[MACE-MPA-0 (machine-learned potential)] GaAl5As4Sb2 (P3m1): elastic constant C44 = 25.20 GPa, Poisson's ratio (Hill average) = 0.312, Vickers hardness (empirical estimate) = 4.344 GPa, longitudinal speed of sound in a polycrystal = 5.093 km/s, transverse speed of sound in a polycrystal = 2.662 km/s, elastic Debye temperature = 301.3 K
[PET-OMat-S (machine-learned potential)] Hg3MgSe2Te2 (R3m): elastic constant C44 = 11.33 GPa, Poisson's ratio (Hill average) = 0.337, longitudinal speed of sound in a polycrystal = 2.879 km/s, transverse speed of sound in a polycrystal = 1.428 km/s, elastic Debye temperature = 148.9 K
[r²SCAN] NbPt3 (Pm-3m): elastic constant C44 = 81.40 GPa, Poisson's ratio (Hill average) = 0.370, longitudinal speed of sound in a polycrystal = 4.546 km/s, transverse speed of sound in a polycrystal = 2.064 km/s, elastic Debye temperature = 276.8 K
[PET-OMat-S+D3(BJ) (machine-learned potential)] Ga3Se2S (P3m1): elastic constant C44 = 9.87 GPa, Poisson's ratio (Hill average) = 0.240
[PBEsol] Mn4NiIr3 (I4/mmm): elastic constant C44 = 142.1 GPa, Poisson's ratio (Hill average) = 0.348, longitudinal speed of sound in a polycrystal = 4.772 km/s, transverse speed of sound in a polycrystal = 2.305 km/s, elastic Debye temperature = 327.1 K
[HSE06] HfZr5O6 (P-62m): elastic constant C44 = 145.1 GPa, Poisson's ratio (Hill average) = 0.240, longitudinal speed of sound in a polycrystal = 7.076 km/s, transverse speed of sound in a polycrystal = 4.139 km/s, elastic Debye temperature = 586.2 K
[EAM (force field)] Ta3Co2Cu (P4/mmm) (remark: doubtful: it relaxed to a cell whose proportions differ from the given one's by over 8%): elastic constant C44 = 122.0 GPa, Poisson's ratio (Hill average) = 0.374, longitudinal speed of sound in a polycrystal = 3.580 km/s, transverse speed of sound in a polycrystal = 1.605 km/s, elastic Debye temperature = 223.8 K
[PET-OMAD-S (machine-learned potential)] BaIrRh2In4 (R-3m): elastic constant C44 = 37.62 GPa, Poisson's ratio (Hill average) = 0.274, longitudinal speed of sound in a polycrystal = 3.591 km/s, transverse speed of sound in a polycrystal = 2.005 km/s, elastic Debye temperature = 237.2 K
[HSE06] ScPdLiAl (F-43m), using the ScNiLiAl cell parameters: elastic constant C44 = 76.09 GPa, Poisson's ratio (Hill average) = 0.313, longitudinal speed of sound in a polycrystal = 6.419 km/s, transverse speed of sound in a polycrystal = 3.349 km/s, elastic Debye temperature = 456.4 K
[PET-OMat-S (machine-learned potential)] Sc2Co4SnGe (P4/nmm), using the Sc2Ir4SnGe cell parameters: elastic constant C44 = 39.79 GPa, Poisson's ratio (Hill average) = 0.285, longitudinal speed of sound in a polycrystal = 4.192 km/s, transverse speed of sound in a polycrystal = 2.299 km/s, elastic Debye temperature = 301.7 K
[PBEsol] Li4MnTe4 (I-42m): elastic constant C44 = 0.05 GPa, largest spin moment on one atom = 3.153 μB
[SevenNet-0 (machine-learned potential)] Ca2Co3Zn (R-3m): elastic constant C44 = 17.26 GPa, Poisson's ratio (Hill average) = 0.356, longitudinal speed of sound in a polycrystal = 4.393 km/s, transverse speed of sound in a polycrystal = 2.076 km/s, elastic Debye temperature = 273.3 K
[PET-OMat-S (machine-learned potential)] GaBN2 (R3m): elastic constant C44 = 121.6 GPa, Poisson's ratio (Hill average) = 0.282, Vickers hardness (empirical estimate) = 17.55 GPa, longitudinal speed of sound in a polycrystal = 8.641 km/s, transverse speed of sound in a polycrystal = 4.758 km/s, elastic Debye temperature = 765.4 K
[PET-OMAD-S (machine-learned potential)] Sc4InSnC2 (P-6m2): elastic constant C44 = 42.60 GPa, Poisson's ratio (Hill average) = 0.242, longitudinal speed of sound in a polycrystal = 5.461 km/s, transverse speed of sound in a polycrystal = 3.186 km/s, elastic Debye temperature = 402.1 K
[PET-MAD-S 1.6 (machine-learned potential)] MoGaO2 (R-3m): elastic constant C44 = 138.7 GPa, Poisson's ratio (Hill average) = 0.217, longitudinal speed of sound in a polycrystal = 6.511 km/s, transverse speed of sound in a polycrystal = 3.916 km/s, elastic Debye temperature = 576.5 K
[SevenNet-l3i5 (machine-learned potential)] Zr6RuIn2 (P-62m): elastic constant C44 = 23.08 GPa, Poisson's ratio (Hill average) = 0.437, longitudinal speed of sound in a polycrystal = 3.861 km/s, transverse speed of sound in a polycrystal = 1.290 km/s, elastic Debye temperature = 155.4 K
[LDA] HgZnTe2 (P63mc): elastic constant C44 = 16.40 GPa, Poisson's ratio (Hill average) = 0.332, longitudinal speed of sound in a polycrystal = 3.241 km/s, transverse speed of sound in a polycrystal = 1.624 km/s, elastic Debye temperature = 173.6 K
[LDA] Sc3Sn (Pm-3m): elastic constant C44 = 45.79 GPa, Poisson's ratio (Hill average) = 0.302, longitudinal speed of sound in a polycrystal = 4.959 km/s, transverse speed of sound in a polycrystal = 2.640 km/s, elastic Debye temperature = 318.0 K
[PBEsol] HgCd3S3Te (R3m): elastic constant C44 = 12.68 GPa, Poisson's ratio (Hill average) = 0.373, longitudinal speed of sound in a polycrystal = 3.571 km/s, transverse speed of sound in a polycrystal = 1.606 km/s, elastic Debye temperature = 179.5 K
[MACE-MPA-0 (machine-learned potential)] ScPd2Ga4 (R-3m): elastic constant C44 = 23.87 GPa, Poisson's ratio (Hill average) = 0.369, longitudinal speed of sound in a polycrystal = 4.122 km/s, transverse speed of sound in a polycrystal = 1.877 km/s, elastic Debye temperature = 244.0 K
[MACE-MPA-0 (machine-learned potential)] Ga3Ge2 (R-3m) (remark: doubtful: it relaxed to a cell whose proportions differ from the given one's by over 8%): elastic constant C44 = 26.21 GPa, Poisson's ratio (Hill average) = 0.375, longitudinal speed of sound in a polycrystal = 3.069 km/s, transverse speed of sound in a polycrystal = 1.373 km/s, elastic Debye temperature = 170.1 K
[PET-OMat-S (machine-learned potential)] V2In2C (P6_3/mmc): elastic constant C44 = 49.94 GPa, Poisson's ratio (Hill average) = 0.254, longitudinal speed of sound in a polycrystal = 5.182 km/s, transverse speed of sound in a polycrystal = 2.977 km/s, elastic Debye temperature = 392.4 K
[MACE-MPA-0 (machine-learned potential)] MgHgSn2As4 (I-4): elastic constant C44 = 16.59 GPa, Poisson's ratio (Hill average) = 0.372, longitudinal speed of sound in a polycrystal = 3.425 km/s, transverse speed of sound in a polycrystal = 1.546 km/s, elastic Debye temperature = 168.8 K
[PET-OMAD-S (machine-learned potential)] Hf2GaC (R3m): elastic constant C44 = 78.66 GPa, Poisson's ratio (Hill average) = 0.239, longitudinal speed of sound in a polycrystal = 4.584 km/s, transverse speed of sound in a polycrystal = 2.686 km/s, elastic Debye temperature = 352.0 K